Simulation summary

a-InGaZnO (In:Ga:Zn = 2:1:2), Zn atom (bonded to 4 O; to 5 O without the defect; 3.99 Å from the defect) at an O vacancy holding two H (charge 0; as two H on metals; the missing O was bonded to 2 In and 1 Zn; nearest metals Zn at 2.0 Å, In at 2.1 Å, Zn at 2.9 Å, In at 3.1 Å and Zn at 3.4 Å)
functional: r2SCAN meta-GGA
remark: not checked against measurements; a learned potential made the glass; includes a lasting rearrangement of the glass; with the core hole its sign may differ
initial-state ΔBE(Zn 1s) vs. the Zn mean in the defect-free film: -0.09 eV
Zn 1s binding energy shift in the initial-state approximation, relative to the same atom without the defect: 0.08 eV

a-In-Zn-O (cation ratio In:Zn = 1:2), Zn atom (bonded to 4 O and 1 H; to 4 O without the defect; 2.00 Å from the defect) at interstitial H (charge -1; as H on metal; nearest metals In at 1.9 Å, Zn at 2.0 Å, In at 2.2 Å, In at 3.2 Å and In at 3.2 Å)
functional: r2SCAN meta-GGA
remark: not checked against measurements; a learned potential made the glass; usually not the lowest form at this charge; without the cell's charged background, about 0.2 eV higher per unit of positive charge; with the core hole its sign may differ
initial-state ΔBE(Zn 1s) vs. the Zn mean in the defect-free film: 0.13 eV
Zn 1s binding energy shift in the initial-state approximation, relative to the same atom without the defect: 0.02 eV

amorphous InGaZnO4 of low density (5.24 g/cm³), Zn atom (neighbours O at 1.96, 1.98 and 2.03 Å; H at 1.65 Å; nearest metal In at 3.13 Å; 1.65 Å from the defect) at an O vacancy holding one H (charge -1; as H on metal; the missing O was bonded to 2 In and 1 Zn; nearest metals In at 1.5 Å, In at 1.8 Å, Zn at 2.1 Å, Ga at 3.3 Å and Zn at 3.5 Å)
functional: r2SCAN meta-GGA
remark: not checked against measurements; a learned potential made the glass; it may ionize in a larger cell; metals trap two of the electrons, and in HSE06 such forms are almost never as stable as charge +1; without the cell's charged background, about 0.2 eV higher per unit of positive charge; with the core hole its sign may differ
initial-state ΔBE(Zn 1s) vs. the Zn mean in the defect-free film: 0.19 eV
Zn 1s binding energy shift in the initial-state approximation, relative to the same atom without the defect: 0.64 eV

a-Ga-Zn-O (cation ratio Ga:Zn = 2:1), Zn atom (bonded to 4 O; 3.22 Å from the defect) at an O vacancy holding one H (charge -1; as H on metal; the missing O was bonded to 3 Ga; nearest metals Ga at 1.6 Å, Ga at 1.7 Å, Ga at 2.2 Å, Zn at 3.3 Å and Ga at 3.5 Å)
functional: r2SCAN meta-GGA
remark: not checked against measurements; a learned potential made the glass; metals trap two of the electrons; without the cell's charged background, about 0.2 eV higher per unit of positive charge; with the core hole its sign may differ
initial-state ΔBE(Zn 1s) vs. the Zn mean in the defect-free film: -0.29 eV
Zn 1s binding energy shift in the initial-state approximation, relative to the same atom without the defect: -0.04 eV

a-In-Zn-O (cation ratio In:Zn = 1:3), Zn atom (neighbours O at 1.95, 1.99, 2.03 and 2.05 Å; nearest metal Zn at 2.94 Å; 2.12 Å from the defect) at an O vacancy (charge +2; the missing O was bonded to 1 In and 4 Zn; nearest metals Zn at 2.0 Å, Zn at 2.1 Å, Zn at 2.3 Å, In at 2.4 Å and Zn at 3.0 Å)
functional: r2SCAN meta-GGA
remark: not checked against measurements; a learned potential made the glass; includes a lasting rearrangement of the glass; without the cell's charged background, about 0.2 eV higher per unit of positive charge; with the core hole its sign may differ
initial-state ΔBE(Zn 1s) vs. the Zn mean in the defect-free film: 0.34 eV
Zn 1s binding energy shift in the initial-state approximation, relative to the same atom without the defect: 0.63 eV

a-InGaZnO (In:Ga:Zn = 1:3:6), Zn atom (neighbours O at 1.95, 1.98 and 2.12 Å; H at 1.57 Å; nearest metal Zn at 2.58 Å; 1.57 Å from the defect) at interstitial H (charge -1; as H on metal; nearest metals Zn at 1.6 Å, Zn at 1.8 Å, Zn at 2.6 Å, Ga at 2.9 Å and Ga at 3.4 Å)
functional: r2SCAN meta-GGA
remark: not checked against measurements; a learned potential made the glass; usually not the lowest form at this charge; includes a lasting rearrangement of the glass; without the cell's charged background, about 0.2 eV higher per unit of positive charge; with the core hole its sign may differ
initial-state ΔBE(Zn 1s) vs. the Zn mean in the defect-free film: 0.70 eV
Zn 1s binding energy shift in the initial-state approximation, relative to the same atom without the defect: 0.00 eV

a-Ga-Zn-O (cation ratio Ga:Zn = 1:2), Zn atom (bonded to 4 O; to 3 O without the defect; 3.66 Å from the defect) at an O vacancy holding two H (charge 0; as two H on metals; the missing O was bonded to 2 Ga and 1 Zn; nearest metals Zn at 1.7 Å, Ga at 2.3 Å, Ga at 2.3 Å, Zn at 3.4 Å and Ga at 3.4 Å)
functional: r2SCAN meta-GGA
remark: not checked against measurements; a learned potential made the glass; with the core hole its sign may differ
initial-state ΔBE(Zn 1s) vs. the Zn mean in the defect-free film: 0.62 eV
Zn 1s binding energy shift in the initial-state approximation, relative to the same atom without the defect: -0.33 eV

a-Ga-Zn-O (cation ratio Ga:Zn = 1:5), Zn atom (bonded to 4 O; 3.76 Å from the defect) at an O vacancy holding one H (charge +1; as H on metal; the missing O was bonded to 4 Zn; nearest metals Zn at 1.6 Å, Zn at 2.0 Å, Zn at 2.1 Å, Zn at 2.9 Å and Zn at 3.5 Å)
functional: r2SCAN meta-GGA
remark: not checked against measurements; a learned potential made the glass; without the cell's charged background, about 0.2 eV higher per unit of positive charge; with the core hole its sign may differ
initial-state ΔBE(Zn 1s) vs. the Zn mean in the defect-free film: -0.16 eV
Zn 1s binding energy shift in the initial-state approximation, relative to the same atom without the defect: -0.09 eV

a-In-Zn-O (cation ratio In:Zn = 1:5), Zn atom (bonded to 4 O; 3.69 Å from the defect) at interstitial H (charge -1; as a hydroxyl; nearest metals Zn at 2.4 Å, Zn at 2.4 Å, Zn at 2.6 Å, Zn at 2.8 Å and In at 2.9 Å)
functional: r2SCAN meta-GGA
remark: not checked against measurements; a learned potential made the glass; it may ionize in a larger cell; metals trap two of the electrons, and in HSE06 such forms are almost never as stable as charge +1; without the cell's charged background, about 0.2 eV higher per unit of positive charge; with the core hole its sign may differ
initial-state ΔBE(Zn 1s) vs. the Zn mean in the defect-free film: 0.34 eV
Zn 1s binding energy shift in the initial-state approximation, relative to the same atom without the defect: -0.08 eV

a-Ga-Zn-O (cation ratio Ga:Zn = 5:1), Zn atom (bonded to 4 O; 3.35 Å from the defect) at an O vacancy holding one H (charge -1; as H on metal; the missing O was bonded to 3 Ga; nearest metals Ga at 1.5 Å, Ga at 1.5 Å, Ga at 1.8 Å, Ga at 3.3 Å and Ga at 3.5 Å)
functional: r2SCAN meta-GGA
remark: not checked against measurements; a learned potential made the glass; metals trap two of the electrons; without the cell's charged background, about 0.2 eV higher per unit of positive charge; with the core hole its sign may differ
initial-state ΔBE(Zn 1s) vs. the Zn mean in the defect-free film: 0.33 eV
Zn 1s binding energy shift in the initial-state approximation, relative to the same atom without the defect: -0.02 eV

amorphous In-Zn oxide (In:Zn = 1:1), Zn atom (bonded to 4 O; 3.06 Å from the defect) at interstitial H (charge -1; as a hydroxyl; nearest metals Zn at 2.4 Å, Zn at 2.5 Å, Zn at 2.8 Å, Zn at 2.8 Å and Zn at 2.8 Å)
functional: r2SCAN meta-GGA
remark: not checked against measurements; a learned potential made the glass; it may ionize in a larger cell; metals trap two of the electrons, and in HSE06 such forms are almost never as stable as charge +1; without the cell's charged background, about 0.2 eV higher per unit of positive charge; with the core hole its sign may differ
initial-state ΔBE(Zn 1s) vs. the Zn mean in the defect-free film: -0.12 eV
Zn 1s binding energy shift in the initial-state approximation, relative to the same atom without the defect: -0.16 eV

a-InGaZnO (In:Ga:Zn = 3:1:2), Zn atom (bonded to 5 O; 2.60 Å from the defect) at interstitial H (charge -1; as a hydroxyl; nearest metals In at 2.5 Å, In at 2.6 Å, Zn at 2.6 Å, Zn at 2.7 Å and Zn at 2.7 Å)
functional: r2SCAN meta-GGA
remark: not checked against measurements; a learned potential made the glass; metals trap two of the electrons, and in HSE06 such forms are almost never as stable as charge +1; includes a lasting rearrangement of the glass; without the cell's charged background, about 0.2 eV higher per unit of positive charge; with the core hole its sign may differ
initial-state ΔBE(Zn 1s) vs. the Zn mean in the defect-free film: 0.00 eV
Zn 1s binding energy shift in the initial-state approximation, relative to the same atom without the defect: 0.24 eV

a-Ga-Zn-O (cation ratio Ga:Zn = 1:1), Zn atom (bonded to 4 O; 3.51 Å from the defect) at an O vacancy with one H 2.8 Å away (charge -1; as H on metal; the missing O was bonded to 2 Ga and 1 Zn; the metals nearest to the vacant site are Ga at 1.5 Å, Zn at 1.9 Å, Ga at 2.1 Å, Zn at 3.3 Å and Ga at 3.4 Å)
functional: r2SCAN meta-GGA
remark: not checked against measurements; a learned potential made the glass; metals trap two of the electrons; without the cell's charged background, about 0.2 eV higher per unit of positive charge; with the core hole its sign may differ
initial-state ΔBE(Zn 1s) vs. the Zn mean in the defect-free film: -0.21 eV
Zn 1s binding energy shift in the initial-state approximation, relative to the same atom without the defect: -0.03 eV

a-InGaZnO (In:Ga:Zn = 1:1:4), Zn atom (bonded to 5 O; to 4 O without the defect; 2.53 Å from the defect) at interstitial H (charge -1; as H on metal; nearest metals Zn at 1.9 Å, In at 1.9 Å, Zn at 2.2 Å, Zn at 2.5 Å and Zn at 3.2 Å)
functional: r2SCAN meta-GGA
remark: not checked against measurements; a learned potential made the glass; usually not the lowest form at this charge; includes a lasting rearrangement of the glass; without the cell's charged background, about 0.2 eV higher per unit of positive charge; with the core hole its sign may differ
initial-state ΔBE(Zn 1s) vs. the Zn mean in the defect-free film: -0.13 eV
Zn 1s binding energy shift in the initial-state approximation, relative to the same atom without the defect: -0.20 eV

a-InGaZnO (In:Ga:Zn = 2:1:1), Zn atom (neighbours O at 1.90, 1.97 and 2.02 Å; H at 1.64 Å; nearest metal Zn at 2.72 Å; 1.64 Å from the defect) at an O vacancy with one H 2.3 Å away (charge -1; as H on metal; the missing O was bonded to 1 In, 1 Ga and 1 Zn; the metals nearest to the vacant site are Ga at 1.6 Å, In at 1.8 Å, Zn at 2.6 Å, Zn at 2.9 Å and Ga at 3.4 Å)
functional: r2SCAN meta-GGA
remark: not checked against measurements; a learned potential made the glass; metals trap two of the electrons, and in HSE06 such forms are almost never as stable as charge +1; without the cell's charged background, about 0.2 eV higher per unit of positive charge; with the core hole its sign may differ
initial-state ΔBE(Zn 1s) vs. the Zn mean in the defect-free film: -0.21 eV
Zn 1s binding energy shift in the initial-state approximation, relative to the same atom without the defect: -0.10 eV

a-In-Zn-O (cation ratio In:Zn = 2:1), Zn atom (bonded to 4 O; 3.83 Å from the defect) at an O vacancy with one H 2.7 Å away (charge -1; as H on metal; the missing O was bonded to 3 In and 1 Zn; the metals nearest to the vacant site are In at 1.5 Å, In at 2.1 Å, Zn at 2.2 Å, In at 2.4 Å and In at 3.7 Å)
functional: r2SCAN meta-GGA
remark: not checked against measurements; a learned potential made the glass; it may ionize in a larger cell; metals trap two of the electrons, and in HSE06 such forms are almost never as stable as charge +1; without the cell's charged background, about 0.2 eV higher per unit of positive charge; with the core hole its sign may differ
initial-state ΔBE(Zn 1s) vs. the Zn mean in the defect-free film: 0.16 eV
Zn 1s binding energy shift in the initial-state approximation, relative to the same atom without the defect: 0.00 eV

a-InGaZnO (In:Ga:Zn = 1:3:2), Zn atom (bonded to 5 O; to 4 O without the defect; 3.75 Å from the defect) at interstitial H (charge -1; as H on metal; nearest metals Ga at 1.8 Å, Zn at 1.8 Å, Zn at 2.8 Å, In at 2.9 Å and Ga at 3.1 Å)
functional: r2SCAN meta-GGA
remark: not checked against measurements; a learned potential made the glass; usually not the lowest form at this charge; without the cell's charged background, about 0.2 eV higher per unit of positive charge; with the core hole its sign may differ
initial-state ΔBE(Zn 1s) vs. the Zn mean in the defect-free film: 0.13 eV
Zn 1s binding energy shift in the initial-state approximation, relative to the same atom without the defect: -0.18 eV

a-InGaZnO (In:Ga:Zn = 5:1:3), Zn atom (bonded to 5 O; 3.47 Å from the defect) at an O vacancy holding one H (charge +1; as H on metal; the missing O was bonded to 2 In and 2 Zn; nearest metals Zn at 1.8 Å, In at 2.2 Å, In at 2.2 Å, Zn at 2.9 Å and Zn at 3.5 Å)
functional: r2SCAN meta-GGA
remark: not checked against measurements; a learned potential made the glass; without the cell's charged background, about 0.2 eV higher per unit of positive charge; with the core hole its sign may differ
initial-state ΔBE(Zn 1s) vs. the Zn mean in the defect-free film: 0.09 eV
Zn 1s binding energy shift in the initial-state approximation, relative to the same atom without the defect: 0.17 eV